{"compound": "Y8Al", "space_group": "I4/mmm", "system": "(110) surface, 14.8 Å film", "method": "rMS-RPBEl", "density of states N(E) averaged over approximately EF ± 0.2 eV [states/eV per atom]": 1.775}
{"compound": "Pd3Te2", "space_group": "Ibam, orthorhombic", "system": "(010) facet, 21.9 Å film", "method": "HSE06", "density of states N(E) averaged over approximately EF ± 0.2 eV [states/eV per atom]": 0.481}
{"compound": "V2Pd3", "space_group": "I4/mmm, tetragonal", "system": "(110) facet, 7.6 Å film", "method": "r2SCAN", "remark": "doubtful: the cells may be in different spin or electronic states, so their differences needn't come from the stated change", "density of states N(E) averaged over approximately EF ± 0.2 eV [states/eV per atom]": 0.823}
{"compound": "EuGa", "space_group": "C2/m", "method": "HSE06", "density of states N(E) averaged over approximately EF ± 0.2 eV [states/eV per atom]": 0.492, "spin polarization near the Fermi level [%]": 11.52, "largest local magnetic moment (spin contribution) [μB]": 6.967}
{"compound": "LuFe4Ge2", "space_group": "P42/mnm, tetragonal", "system": "(100) facet, 7.0 Å film", "method": "HSE12", "density of states N(E) averaged over approximately EF ± 0.2 eV [states/eV per atom]": 0.219, "spin polarization near the Fermi level [%]": 19.05, "largest local magnetic moment (spin contribution) [μB]": 3.102}
{"compound": "Zr2Nb2C3", "space_group": "C2/m, monoclinic", "system": "(001) facet, 5.3 Å film", "method": "PBEsol", "density of states N(E) averaged over approximately EF ± 0.2 eV [states/eV per atom]": 0.787}
{"compound": "MgPtIn", "system": "(100) thin film, about 14 Å thick, with Ga for the outermost In", "method": "BEEF-vdW", "density of states N(E) averaged over approximately EF ± 0.2 eV [states/eV per atom]": 0.252}
{"compound": "Ca2Pd2Bi", "space_group": "P4/mbm, tetragonal", "system": "(100) facet, 7.8 Å film", "method": "PBEsol", "remark": "doubtful", "density of states N(E) averaged over approximately EF ± 0.2 eV [states/eV per atom]": 0.386}